{"formula": "tetragonal NbW6Mo", "sg": "P4/mmm", "xc": "optB88-vdW", "density of states within about 0.4 eV of the Fermi level [states/eV per atom]": 0.450}
{"formula": "tetragonal TaCuGa2", "sg": "P4/mmm", "xc": "r²SCAN+SOC", "density of states within about 0.4 eV of the Fermi level [states/eV per atom]": 0.207}
{"formula": "hexagonal LaAuAs", "sg": "P63/mmc", "xc": "GGA-PBEsol", "density of states within about 0.4 eV of the Fermi level [states/eV per atom]": 0.664}
{"formula": "orthorhombic Cs4TlBi3", "sg": "Pmm2", "case": "neutral Tl on the Bi site (site 2 of 3), calculated in a cell of 32 atoms", "xc": "r²SCAN+SOC", "density of states within about 0.4 eV of the Fermi level [states/eV per atom]": 0.449}
{"formula": "hexagonal ordered ScSe0.25S0.75", "sg": "P63/mmc", "xc": "GGA-PBEsol", "density of states within about 0.4 eV of the Fermi level [states/eV per atom]": 0.439}
{"formula": "NiAgAl3", "sg": "I4mm", "case": "Ge substituting for Al (next to 4 Ag and 8 Al), 1 in 15", "xc": "r²SCAN", "density of states within about 0.4 eV of the Fermi level [states/eV per atom]": 0.377}
{"formula": "Sc4SnC2Sb", "sg": "P-6m2", "case": "neutral Sb vacancy, 32-atom cell", "xc": "DFT-LDA", "density of states within about 0.4 eV of the Fermi level [states/eV per atom]": 0.374}
{"formula": "rhombohedral CdSn2As2", "sg": "R-3m", "case": "Mg at the Cd position, 25% Mg substitution", "xc": "TPSS", "density of states within about 0.4 eV of the Fermi level [states/eV per atom]": 0.280}
{"formula": "monoclinic Cu2ZnSnSe3Te", "sg": "Cm", "case": "P at the Te position, 1 out of 4", "xc": "N12", "density of states within about 0.4 eV of the Fermi level [states/eV per atom]": 0.290}
{"formula": "orthorhombic Pt2Co5Cu", "sg": "Cmmm", "xc": "GGA-PBEsol", "density of states within about 0.4 eV of the Fermi level [states/eV per atom]": 1.181, "spin polarisation near the Fermi level [%]": -61.87, "shear modulus (Hill average) [GPa]": 103.3, "Young's modulus (Hill average) [GPa]": 270.1, "highest zone-centre vibration of the computed cell [cm⁻¹]": 275.5, "largest spin moment on one atom [μB]": 1.726}
{"formula": "rhombohedral InSb3SeTe5", "sg": "R3m", "xc": "vdW-DF2", "density of states within about 0.4 eV of the Fermi level [states/eV per atom]": 0.180}
{"formula": "tetragonal Y2Pt9Ag", "sg": "P4/mmm", "case": "neutral Pt vacancy (site 4 of 4), calculated in a cell of 24 atoms", "xc": "r²SCAN", "density of states within about 0.4 eV of the Fermi level [states/eV per atom]": 0.724}
{"formula": "orthorhombic V3C2", "sg": "Cmcm", "xc": "MVS", "density of states within about 0.4 eV of the Fermi level [states/eV per atom]": 0.472}
{"formula": "rhombohedral Zr6NbC7", "sg": "R-3m", "case": "neutral Zr vacancy (site 2 of 3), calculated in a cell of 42 atoms", "xc": "rev-vdW-DF2", "remark": "doubtful: the cell's symmetry or starting geometry may have kept it from a lower structure", "density of states within about 0.4 eV of the Fermi level [states/eV per atom]": 0.228}
{"formula": "trigonal ordered Sn0.375Si0.625", "sg": "P3m1", "case": "neutral Si vacancy (site 4 of 5), calculated in a cell of 32 atoms", "xc": "DFT-LDA", "remark": "doubtful", "density of states within about 0.4 eV of the Fermi level [states/eV per atom]": 0.245}
{"formula": "tetragonal V2Pd", "sg": "P4/nmm", "case": "neutral interstitial N, calculated in a cell of 24 atoms", "xc": "r²SCAN+rVV10", "density of states within about 0.4 eV of the Fermi level [states/eV per atom]": 0.779}
{"formula": "hexagonal Mg2Si", "sg": "P-62m", "xc": "r²SCAN", "density of states within about 0.4 eV of the Fermi level [states/eV per atom]": 0.196}
{"formula": "monoclinic Cu2ZnGeSe3Te", "sg": "Cm", "xc": "GGA-PBEsol", "density of states within about 0.4 eV of the Fermi level [states/eV per atom]": 0.142}
{"formula": "trigonal Ti3MoRh2", "sg": "P-3m1", "case": "Ru at the Rh position (next to 8 Ti), 1 out of 12", "xc": "HSE", "density of states within about 0.4 eV of the Fermi level [states/eV per atom]": 0.220}
{"formula": "orthorhombic AgSn5", "sg": "Fmmm", "xc": "rev-vdW-DF2", "density of states within about 0.4 eV of the Fermi level [states/eV per atom]": 0.434}
{"formula": "Y4Au3Al", "sg": "Pmm2", "xc": "GGA-PBEsol", "density of states within about 0.4 eV of the Fermi level [states/eV per atom]": 0.846}
{"formula": "monoclinic Ir4Co", "sg": "C2/m", "xc": "r²SCAN+rVV10", "density of states within about 0.4 eV of the Fermi level [states/eV per atom]": 0.904, "spin polarisation near the Fermi level [%]": -12.05, "largest spin moment on one atom [μB]": 1.984}
{"formula": "monoclinic La5Pd5Zn2", "sg": "C2/m", "case": "neutral Pd on the Zn site, calculated in a cell of 36 atoms", "xc": "r²SCAN", "density of states within about 0.4 eV of the Fermi level [states/eV per atom]": 0.622}
{"formula": "VO2(R)", "xc": "r²SCAN-L", "density of states within about 0.4 eV of the Fermi level [states/eV per atom]": 0.510, "spin polarisation near the Fermi level [%]": 96.59, "largest spin moment on one atom [μB]": 1.077}